DFT results

Calculations on the gas-phase oxidative addition Pt(CH3)2(cod) + HBr → PtH(CH3)2(cod)Br (cod: 1,5-cyclooctadiene) with ωB97M-V//ωB97X-D3(BJ) (remark: this method missed its lab check on transition metals' reaction enthalpies; the path may end in a higher isomer of the product) yield a reaction enthalpy at 298 K of -32.7 kJ/mol, a Gibbs energy of reaction at 100 °C and 1 bar of 22.5 kJ/mol, a Gibbs energy of reaction at 200 °C and 1 bar of 37.6 kJ/mol, a Gibbs energy of reaction at 300 °C and 1 bar of 52.9 kJ/mol and a Gibbs energy of reaction at 400 °C and 1 bar of 68.1 kJ/mol.

With PW6B95-D3(BJ)//ωB97X-D3(BJ), we obtain for the gas-phase ligand exchange Sn(N(CH3)2)4 + AlCl3 → Sn(N(CH3)2)3Cl + Al(N(CH3)2)Cl2 (remark: not checked against measurements) a reaction enthalpy at 298 K of -49.7 kJ/mol.

Calculations on the gas-phase protolysis ScCp2Cl + HI → ScCp2I + HCl with PW6B95-D3(BJ)//ωB97X-D3(BJ) (remark: the same calculation in ωB97M-V missed its lab check on transition metals' reaction enthalpies) yield a reaction enthalpy at 298 K of -0.3 kJ/mol.

With r2SCAN-D4//ωB97X-D3(BJ), we obtain for the gas-phase ligand exchange Cu(iPr-amd) + SiH(CH3)3 → CuH + Si(CH3)3(N(C(CH3)(NCH(CH3)2))(CH(CH3)2)) (iPr-amd: N,N'-diisopropylacetamidinate) (remark: not checked against measurements) a reaction enthalpy at 298 K of 20.9 kJ/mol.